When O₃RuSr (No. 74) (biaxial ε∥ = +0.75%, (001) plane) is calculated with DFT (PBE), the maximum first-shell Ru–neighbour separation r_max is 2.018 Å and the (001) out-of-plane strain is -0.637 %.
When NbRu₆Ta₅ (No. 12) (at a pressure of 6 GPa) is calculated with r2SCAN meta-GGA, the maximum first-shell Ru–neighbour separation r_max is 3.217 Å and the volume strain εV is -2.203 %.
When O₈PbRu₃ (No. 65) is calculated with DFT (PBE), the maximum first-shell Ru–neighbour separation r_max is 2.031 Å.
When RuSbS (P21/c) (+0.75% uniaxial strain along [010]) is calculated with DFT (PBEsol), the maximum first-shell Ru–neighbour separation r_max is 2.775 Å and the mean ε_trans is -0.164 %.